Simulation summary

## In2GaAlN4 (Ama2)
DFT (r2SCAN) results
energy relative to the ordered I-4 structure: 31.13 meV/atom